At the finite-field PBEsol level, those unreacted O-H bonds that were held in place (1 per cell) around the step O-H* + SiMe3(NMe2) → O-SiMe3* + HNMe2 on Si₀.₅Ge₀.₅(100) with every dimer's Si capped by OH and its Ge by H, the OH groups on alternate sides of the row (simulation cell of 1.2 nm²) (remark: not checked against measurements; one random arrangement of the alloy; each bond is taken as a local mode) shows a ΣI_IR of their stretches (before the step, E ∥ surface normal) of 18 km/mol.
According to RPBE//r2SCAN+rVV10, the ligand transfer F* + SiCl2(CH3)2 → Cl* + SiFCl(CH3)2, which hands Cl to a top Y atom (originally bonded to 3 O and 3 F) on F-terminated bixbyite Y₂O₃(111) (3.1 F nm⁻²) (cell area 1.94 nm²) (remark: r2SCAN+rVV10 missed its lab check on barriers; the reagent may bind far more strongly at the surface's O) has a reaction barrier with respect to the adsorbed reactant of 1.48 eV and a highest overall barrier between any state and a later state, with the desorption step counted of 1.51 eV.
According to transition-state theory with Eckart tunneling on PBE0-D3(BJ)//ωB97X-D3(BJ), the gas-phase reaction between HfF₄ and SiHCl yielding the insertion product Hf(SiHClF)F₃ (remark: the same calculation in ωB97M-V missed its lab check on rates; in ωB97M-V at 300 °C it's limited by collisions, so only an upper bound; overstated, as the saddle lies below the reactants; may be far slower at low pressure) has a log10 k at 100 °C (high-pressure limit, k in cm³ molecule⁻¹ s⁻¹) of -9.5, a log10 k at 200 °C (high-pressure limit, k in cm³ molecule⁻¹ s⁻¹) of -9.5, a log10 k at 300 °C (high-pressure limit, k in cm³ molecule⁻¹ s⁻¹) of -9.4 and a log10 k at 400 °C (high-pressure limit, k in cm³ molecule⁻¹ s⁻¹) of -9.4.
At the PBEsol on r2SCAN geometries level, the point defect Cuᵢ in Ni₃Si (Pm-3m) (remark: not checked against measurements; it pushes an atom of Ni off its site) shows a Cu defect formation energy (reference: elemental bulk Cu) of 4.01 eV.